LDA gives wurtzite AlN with 16.7% Ca and 16.7% Si on the cation sublattice (0 GPa, Al32Ca8Si8N48 quasirandom supercell, single configuration) (remark: the same calculation in HSE06 missed its lab check) a theoretical band-gap energy (counting any defect levels) of 2.57 eV. HSE06 on r2SCAN+rVV10 geometries predicts that monolayer HfS2 on a polar monolayer of α-In2Se3-type Ga2S3 (1×1 on 1×1 cells, the polar layer strained to fit, the polar layer's dipole away from HfS2, which lies on its sixfold side) (remark: not checked against measurements) has a theoretical band-gap energy of 2.05 eV. LDA gives w-GaN:La with La at 8.33% of cation sites ((0001) film, εxx = εyy = +2%, single SQS cell (Ga44La4N48)) (remark: the same calculation in HSE06 missed its lab check) a theoretical band-gap energy (counting any defect levels) of 1.54 eV. HSE06 on r2SCAN+rVV10 geometries predicts that Pca2₁ HfO2 ((101) film, in-plane biaxial strain 0%, best (lowest) unconstrained path found for reversing P in 32 f.u.) has a theoretical band-gap energy (at the transition state) of 6.18 eV. PBEsol gives GaN:Li,Nb (8.33 and 8.33 cat%, respectively), layered hexagonal structure with the layers fixed flat (0 GPa, Ga40Li4Nb4N48 quasirandom supercell, single configuration) (remark: the same calculation in HSE06 missed its lab check) a theoretical band-gap energy (counting any defect levels) of 0.79 eV. rev-vdW-DF2 gives O1-CoO2 [P-3m1] (remark: has imaginary modes; open d shells are described poorly without a U; on a k-mesh that can miss the band edges) a theoretical band-gap energy of 0.00 eV. HSE06 on r2SCAN+rVV10 geometries predicts that GaN, layered hexagonal, buckling suppressed by constraint, Lu dopant on 8.33% of cation sites (0 GPa, Ga44Lu4N48 quasirandom supercell, single configuration) (remark: this method missed its lab check) has a theoretical band-gap energy (counting any defect levels) of 2.61 eV. HSE06 on r2SCAN+rVV10 geometries predicts that Cd-doped m-HfO2 (P21/c), 3.12 cat% Cd, with 1.56% compensating O vacancies (0 GPa, Hf31CdO63 quasirandom supercell, single configuration) (remark: not checked against measurements) has a theoretical band-gap energy (counting any defect levels) of 5.14 eV. HSE06 on r2SCAN+rVV10 geometries gives rutile TiO2 with 2 Sc_Ti and 2 H_i per 8-f.u. cell (lowest-energy config. found, stress σ = 0, s.g. P1) (remark: not checked against measurements) a theoretical band-gap energy of 4.15 eV. HSE06 on r2SCAN+rVV10 geometries gives Ca3Hf2O7 [Cmc2_1] a theoretical band-gap energy of 6.20 eV. PBEsol predicts that polar orthorhombic (Pca21) Hf0.5Zr0.5O2 with Mg on 3.12% of the cation sites and compensating vacancies on 1.56% of the O sites (lattice-matched to the polar phase's (111) plane under 0% biaxial strain, own minimum-energy orientation, cation disorder from a single Zr16Hf15MgO63 SQS) (remark: not checked against measurements) has a theoretical band-gap energy (counting any defect levels) of 3.67 eV. PBEsol gives Gd-doped m-ZrO2 (P21/c), 6.25 cat% Gd, with 1.56% compensating O vacancies (lattice-matched to the polar phase's (111) plane under +3% biaxial strain, own minimum-energy orientation, cation disorder from a single Zr30Gd2O63 SQS) (remark: not checked against measurements; 4f levels left out) a theoretical band-gap energy (counting any defect levels) of 3.67 eV. PBEsol gives orthorhombic antipolar ZrO2 (space group No. 61, Pbca) containing silicon on 9.38% of its cation sites (0 GPa, Zr29Si3O64 quasirandom supercell, single configuration) (remark: not checked against measurements) a theoretical band-gap energy (counting any defect levels) of 3.42 eV. LDA predicts that cubic rocksalt (B1) GaN with calcium and silicon substituting 8.33% and 8.33% of the cations, respectively (0 GPa, Ga40Ca4Si4N48 quasirandom supercell, single configuration) (remark: the same calculation in HSE06 missed its lab check) has a theoretical band-gap energy (counting any defect levels) of 1.35 eV. HSE06 on r2SCAN+rVV10 geometries gives non-polar orthorhombic (Pbcn) Hf0.5Zr0.5O2 with Sb on 12.5% of the cation sites and compensating vacancies on 3.12% of the O sites (stress-free, one quasi-random Hf14Zr14Sb4O62 cell) (remark: not checked against measurements) a theoretical band-gap energy (counting any defect levels) of 3.32 eV. HSE06 on r2SCAN+rVV10 geometries predicts that Gd-doped antipolar orthorhombic Pbca Hf0.5Zr0.5O2 with 6.25% Gd on the cation sites and 1.56% charge-compensating O vacancies on the O sites (lattice-matched to the polar phase's (111) plane under 0% biaxial strain, own minimum-energy orientation, cation disorder from a single Hf15Zr15Gd2O63 SQS) (remark: not checked against measurements; 4f levels left out) has a theoretical band-gap energy (counting any defect levels) of 5.04 eV.